Calculated properties

* Ruddlesden-Popper form of Sr$_5$Zr$_4$O$_{13}$, clamped (fixed-strain) response of stress-free Cmc2_1, a ≤ b on the ideal Ruddlesden-Popper axes, one domain, 0 K: GGA-PBEsol (remark: not checked against measurements; the cell is polar, so this may be a frozen ferroelectric's response) ε$_a$(0) 34.0, b-axis static dielectric constant 34.0, static dielectric constant along c 24.7
* clean (0001) surface of β-Si$_3$N$_4$, surface Si atom (bonded to 3 N, and to C of the adsorbate; 0.2 Å below the adsorbate-free surface's top heavy atom) beside reacted SiMe3(NHSiMe3) (split into C5H16NSi2 (on N and Si) and CH3 (on Si)), adsorbate coverage of 0.67 per nm²: PBEsol ΔSCF on r2SCAN+rVV10 geometries (remark: its lab check passed, but had no case like this; the surface is metastable, as it has a lower form; other products may be lower) Si 2p3/2 binding energy (referenced to the vacuum level of the adsorbate-free surface, calibrated to one measured line) 106.91 eV, Si 2p3/2 chemical shift referenced to the substrate's own Si 2p3/2 line 0.18 eV
* clean Mo(110), band of the symmetric Mo-N stretch of N bonded to C and three Mo (mixed with the motion of the slab's own bonds; one mode per cell) at the reacting site after the step NMe2* → NMe* + CH3* (earlier: NMe2 is adsorbed alone), supercell cross-section 1.1 nm²: r2SCAN+rVV10 (remark: the product may have lower forms) mean bond distance of the stretching bonds 2.103 angstrom, Cartesian force constant of the bonded pair projected onto the bond axis 6.9 eV/Å², contribution of the assigned motion to the band 42 %
* Cl diffusion toward the bulk at the Sc-terminated ScSi(010) surface, axes c < a < b, 1.7 Cl atoms/nm², from its most stable site on the surface to that 2.15 to 4.3 Å deep: r2SCAN+rVV10 on rescaled rev-vdW-DF2 geometries (remark: not checked against measurements; the saddle leads to a state with a displaced host atom) overall energy barrier without zero-point correction 6.15 eV
* OH-terminated α-cristobalite SiO$_2$(101) with 4.9 single Si-OH groups per nm², band of the Si-O stretch of OH bonded to Si (mixed with the motion of the slab's own bonds; bend of OH bonded to Si; 5 modes per cell) at the reacting site before the step Ta-O-H* + HfCl4 → Ta-O-HfCl3* + HCl (earlier: TaCl5 binds at O-H and loses Cl as HCl, then H2O replaces the grafted group's Cl with OH, releasing HCl (four times)), supercell cross-section 1.6 nm²: GGA-PBEsol mean bond distance of the stretching bonds 1.635 angstrom
* Si on Hf's site near the interface of HfO2 on Si(001), 2.4 Å deep in a-HfO$_2$ on the lower Si(001) face, interface 2, 7 O neighbours: HSE06 (remark: one site in one model) net magnetic moment (spin only) in charge state 0 0.00 μ_B, minimum bond length at the Si atom (Si–O bond), charge state 0 1.637 angstrom, Q(Si) from IAO analysis, charge state 0 1.72 e
* gaseous Hf(OMe)4(AsH3), name: (arsine)tetramethoxohafnium: binary-encounter-Bethe (BEB) theory on G0W0 levels//ωB97X-D3(BJ) (remark: not checked against measurements) total cross section for ionization by electron impact at 10 eV 0.101 Å², total cross section for ionization by electron impact at 12 eV 1.46 Å², total cross section for ionization by electron impact at 15 eV 4.30 Å², total cross section for ionization by electron impact at 20 eV 11.0 Å², total cross section for ionization by electron impact at 30 eV 20.3 Å², total cross section for ionization by electron impact at 50 eV 28.0 Å²
* hydroxylated wurtzite ZnO(0001) with a bridging OH density of 5.6 × 10¹⁴ cm⁻², C atom (bonded to 3 H and N; C-N 1.47 Å; one of 2 alike) of intact adsorbed HfCp(NMe2)3, adsorbate coverage of 0.92 per nm²: r2SCAN ΔSCF on r2SCAN+rVV10 geometries (remark: its lab check passed, but had no case like this; the slab has an unscreened polarization field; partly dissociated, with a bond stretched by over 18%; the slab's own field lowers the top's lines by roughly 0.2 eV against the substrate's; a bond of the surface opens) C 1s binding energy (referenced to the vacuum level of the adsorbate-free surface, calibrated to one measured line) 288.19 eV
* amorphous In-Ga-Zn-O (In:Ga:Zn = 2:1:1), O atom (bonded to 2 In, 1 Ga and 1 Zn at 1.98 to 2.11 Å), undefected host, quenched structure no. 8: LAK on r2SCAN geometries (remark: such values missed their lab check; a learned potential made the glass) ¹⁷O C_Q 1.70 MHz
* Co(CO)$_3$(NO)* → Co(CO)$_2$(NO)* + CO* on Cl-precovered (6.8 nm⁻²) Co/Si-terminated CoSi(100), cell cross-section 1.17 nm^2: r2SCAN+rVV10//rev-vdW-DF2 (remark: the same calculation in rev-vdW-DF2 missed its lab check on clean surfaces' barriers; the surface itself rearranges; the layer rearranges into a higher form than its reference, and a lower one may exist; the slab's lower magnetic state isn't used) transition-state energy relative to the gas-phase reactant -0.64 eV
* bilayer of α-In2Se3-type In2S3 (fourfold side up) on α-In2Se3-type In2S3 (fourfold side down) midway between AbBcA BaCcB and AbBcA CbAaC stacking, +2% in-plane biaxial strain, sites labeled bottom to top, uppercase for anions and lowercase for cations: rev-vdW-DF2 (remark: not checked against measurements) total energy relative to the AbBcA BaCcB stacking 25.99 meV per unit cell, vertical distance between the nearest atomic planes of adjacent layers 2.999 angstrom
* AlN(10$\bar{1}$0) fully covered with Al-NH$_2$ and N-H groups (one NH$_2$ per top Al, one H per top N), C atom (bonded to 3 H and Ga; C-Ga 1.98 Å) of intact adsorbed GaMe3, adsorbate coverage of 1.08 per nm²: r2SCAN on r2SCAN+rVV10 geometries C Bader charge (ground state) -0.42 e, Q$_{Bader}$ of C (final state, incl. core-hole charge) -1.21 e, screening electrons gained by the adsorbate with the core hole (Bader count, which overstates charge transfer) 0.10
* amorphous Ga-Zn oxide (Ga:Zn = 1:2), O atom (bonded to 1 Ga and 2 Zn; 3.22 Å from the defect) at an O vacancy holding one H (charge -1; as H on metal; the missing O was bonded to 1 Ga and 3 Zn; nearest metals Zn at 1.8 Å, Zn at 1.9 Å, Ga at 2.3 Å, Zn at 2.4 Å and Zn at 3.3 Å): HSE06 on r2SCAN geometries (remark: such values missed their lab check; a learned potential made the glass; metals trap two of the electrons, and in HSE06 such forms are almost never as stable as charge +1; includes a lasting rearrangement of the glass) ¹⁷O C_Q 4.63 MHz
* nitrogen substituting for oxygen in amorphous gallium zinc oxide with Ga:Zn = 2:1, averaged across sites: r²SCAN (remark: a learned potential made the glass; not checked against measurements, and a related check on crystals missed; a single hole may be bound too weakly) effective electron–electron correlation energy U 0.36 eV
* amorphous InZnO_x (In/Zn = 1/5), H atom (of a hydroxyl; nearest O at 0.999 and 1.71 Å; its O has Zn at 2.01 Å (which has 4 O), Zn at 2.06 Å (4 O), In at 2.17 Å (5 O)) at an O vacancy holding two H (charge +2; as one H on metal and a hydroxyl; the missing O was bonded to 4 Zn; nearest metals Zn at 1.9 Å, Zn at 2.0 Å, Zn at 2.2 Å, Zn at 2.4 Å and Zn at 2.7 Å): r²SCAN (remark: such values missed their lab check, which had only other elements; a learned potential made the glass) ²H C_Q 0.196 MHz, η (EFG) 0.04
* surface step AlH(CH$_3$)$_2$(ads) → AlH(CH$_3$)(ads) + CH$_3$(ads) on Al/Ni-terminated NiAl(110) with a preadsorbed Cp coverage of 3.7 nm⁻², cell cross-section 1.64 nm^2: harmonic transition-state theory on rev-vdW-DF2 (remark: this method missed its lab check on clean surfaces' barriers; the layer rearranges into a higher form than its reference, and a lower one may exist; the barrier may be far too high, as the path may not begin at the reactant's lowest pose) log10(k$_f$/s⁻¹) at 200 °C 6.3, log10(k$_f$/s⁻¹) at 300 °C 7.3, log10(k$_f$/s⁻¹) at 400 °C 8.1